Computed values

r²SCAN+rVV10 with HSE06 band edges predicts that Pbca HfO2(010) on R-3c GaF3(01-12) has a hole barrier from HfO2 into GaF3 of 2.56 eV and an electron barrier from GaF3 into HfO2 of 0.810 eV.
r²SCAN+rVV10 with HSE06 band edges predicts that Al4C3(0001) (R-3m) with a La4Ti3O12(0001) (R-3) overlayer has a hole barrier from La4Ti3O12 into Al4C3 of -3.37 eV and an electron barrier from Al4C3 into La4Ti3O12 of -1.02 eV.
r²SCAN+rVV10 with HSE06 band edges predicts that RbH(110) (Fm-3m) with a BN(110) (F-43m) overlayer, fit 4 has a hole barrier from BN into RbH of 0.627 eV and an electron barrier from RbH into BN of 2.52 eV.
r²SCAN+rVV10 with HSE06 band edges predicts that LaOF(100) (P4/nmm) with a Bi2S3(100) (Pnma) overlayer has a hole barrier from Bi2S3 into LaOF of 1.00 eV and an electron barrier from LaOF into Bi2S3 of -3.77 eV.
r²SCAN+rVV10 with HSE06 band edges predicts that P63/mmc MoSe2(0001) on P4/nmm LaCuOSe(100) has a hole barrier from MoSe2 into LaCuOSe of -0.676 eV and an electron barrier from LaCuOSe into MoSe2 of -1.90 eV.
r²SCAN+rVV10 with HSE06 band edges gives I4/mmm Rb2HgO2(001) on Fm-3m NaBr(100) a hole barrier from Rb2HgO2 into NaBr of 1.39 eV and an electron barrier from NaBr into Rb2HgO2 of -0.554 eV.
r²SCAN+rVV10 with HSE06 band edges predicts that CuAlTe2(110) (I-42d) with a Ca3SnO(110) (Pm-3m) overlayer has a hole barrier from Ca3SnO into CuAlTe2 of 1.29 eV and an electron barrier from CuAlTe2 into Ca3SnO of -0.576 eV.
r²SCAN+rVV10 with HSE06 band edges predicts that AgInS2(101) (I-42d) with a RbLuSe2(0001) (R-3m) overlayer has a hole barrier from RbLuSe2 into AgInS2 of 1.50 eV and an electron barrier from AgInS2 into RbLuSe2 of 2.70 eV.
r²SCAN+rVV10 with HSE06 band edges predicts that P63mc ZnO(10-10) on F-43m BeS(110) has a hole barrier from ZnO into BeS of -0.425 eV and an electron barrier from BeS into ZnO of -1.98 eV.
r²SCAN+rVV10 with HSE06 band edges predicts that I-43m Ca4Al6O13(100) on Fd-3m Ge(100) has a hole barrier from Ca4Al6O13 into Ge of -3.97 eV and an electron barrier from Ge into Ca4Al6O13 of 0.954 eV.
r²SCAN+rVV10 with HSE06 band edges predicts that Ag2SO4(001) (Fddd) with a CaF2(111) (Fm-3m) overlayer has a hole barrier from CaF2 into Ag2SO4 of -3.01 eV and an electron barrier from Ag2SO4 into CaF2 of 3.32 eV.
r²SCAN+rVV10 with HSE06 band edges predicts that Ge(100) (Fd-3m) with a SrSnO3(010) (Pnma) overlayer has a hole barrier from SrSnO3 into Ge of -3.11 eV and an electron barrier from Ge into SrSnO3 of -0.211 eV.
r²SCAN+rVV10 with HSE06 band edges predicts that Ba3TiS5(001) (I4/mcm) with a CuRhO2(01-12) (R-3m) overlayer has a hole barrier from CuRhO2 into Ba3TiS5 of -0.680 eV and an electron barrier from Ba3TiS5 into CuRhO2 of -0.592 eV.
r²SCAN+rVV10 with HSE06 band edges predicts that RuSb2(010) (Pnnm) with a LiNbO2(0001) (P63/mmc) overlayer has a hole barrier from LiNbO2 into RuSb2 of 0.489 eV and an electron barrier from RuSb2 into LiNbO2 of 2.33 eV.
r²SCAN+rVV10 with HSE06 band edges predicts that Fm-3m BaO(100) on F-43m ZnS(100) has a hole barrier from BaO into ZnS of -0.286 eV and an electron barrier from ZnS into BaO of -0.463 eV.
r²SCAN+rVV10 with HSE06 band edges predicts that Sc2O3(100) (Ia-3) with a PbS(100) (Fm-3m) overlayer has a hole barrier from PbS into Sc2O3 of 2.89 eV and an electron barrier from Sc2O3 into PbS of -2.35 eV.